DFT results

1. θ-Al$_{2}$O$_{3}$, Si-Si pair (SiAl–SiAl), charge -1, spin 1/2, on the Al site with 4 O at a mean 1.77 Å and the Al site with 6 O at a mean 1.93 Å, about Cs symmetry, nucleus: Al with 6 O at 1.84 to 1.98 Å, 3.23 Å from the atom with the most spin, mean of 2 alike: HSE06 (remark: this charge is never the stable one; the isotropic part lacks core polarization) isotropic ²⁷Al hyperfine coupling a 41.7 MHz, axial ²⁷Al hyperfine coupling b (A∥ = a + 2b) 2.65 MHz
2. AlN, Mg-Sc pair (MgAl–ScAl), charge 0, spin 1/2, about Cs symmetry, nucleus: Al with 4 N at 1.87 to 1.90 Å, 1.9 Å from the atom with the most spin: r2SCAN on HSE06 geometries (remark: the isotropic part lacks core polarization) isotropic ²⁷Al hyperfine coupling a -21.3 MHz, axial ²⁷Al hyperfine coupling b (A∥ = a + 2b) 0.55 MHz